Simulation summary

## a single Sb adatom on monolayer 1T-PtS2
transition-state theory on rev-vdW-DF2 results
remark: the same calculation in r2SCAN+rVV10 missed its lab check on barriers; functionals disagree on its spin; the prefactor is assumed, and may be tenfold off; only a scale, as the barrier is under 3 kT
per-path rate constant for hopping in the lowest-barrier direction at 25 °C: 2.3e+12 s⁻¹
per-path rate constant for hopping in the lowest-barrier direction at 100 °C: 3.6e+12 s⁻¹
per-path rate constant for hopping in the lowest-barrier direction at 250 °C: 6.3e+12 s⁻¹
per-path rate constant for hopping in the lowest-barrier direction at 400 °C: 9.1e+12 s⁻¹

## single Si adatom on the Rh(110) surface
transition-state theory on r²SCAN+rVV10 with PBEsol's prefactor results
remark: this method missed its lab check on barriers; the slab's magnetism may be an artefact
per-path rate constant for hopping in the lowest-barrier direction at 25 °C: 1e+09 s⁻¹
per-path rate constant for hopping in the lowest-barrier direction at 100 °C: 5.1e+09 s⁻¹
per-path rate constant for hopping in the lowest-barrier direction at 250 °C: 3.2e+10 s⁻¹
per-path rate constant for hopping in the lowest-barrier direction at 400 °C: 8.8e+10 s⁻¹

## lone Ir adatom on an Ge-doped Ir(111) surface (1/4 of top-layer sites substituted)
transition-state theory on RPBE with r²SCAN+rVV10's prefactor results
remark: not checked against measurements; the adatom is metastable, as it's lower once it enters or rearranges the surface; the adatom is partly embedded, or the surface buckles under it; the added element's arrangement is assumed
per-path rate constant for hopping in the lowest-barrier direction at 25 °C: 52000 s⁻¹
per-path rate constant for hopping in the lowest-barrier direction at 100 °C: 2e+06 s⁻¹

## isolated Cu adatom on one pseudomorphic Cu layer grown on Pt(111)
transition-state theory on r²SCAN+rVV10 results
remark: not checked against measurements; the program warned about an electronic state; the added element's arrangement is assumed; only a scale, as the barrier is under 3 kT
per-path rate constant for hopping in the lowest-barrier direction at 25 °C: 3.2e+11 s⁻¹
per-path rate constant for hopping in the lowest-barrier direction at 100 °C: 4.8e+11 s⁻¹
per-path rate constant for hopping in the lowest-barrier direction at 250 °C: 7.7e+11 s⁻¹
per-path rate constant for hopping in the lowest-barrier direction at 400 °C: 1e+12 s⁻¹